{"formula": "Gd2PtAl6Si4", "sg": "R-3m", "xc": "DFT-r2SCAN", "n(Al 3p) per atom summed over filled states": 2.0, "Al 3p-band center vs. EF (occupied states) [eV]": -4.50, "n(Si 3p) per atom summed over filled states": 3.2, "Si 3p-band center vs. EF (occupied states) [eV]": -3.26}
{"formula": "Cs2KHfOF5", "sg": "I4mm, tetragonal", "xc": "DFT-r2SCAN", "n(Cs 5p) per atom summed over filled states": 5.9, "centroid of the occupied Cs 5p PDOS (E_VBM = 0) [eV]": -6.56, "n(K 3p) per atom summed over filled states": 6.0, "centroid of the occupied K 3p PDOS (E_VBM = 0) [eV]": -11.18, "n(Hf 5d) per atom summed over filled states": 1.7, "centroid of the occupied Hf 5d PDOS (E_VBM = 0) [eV]": -3.08}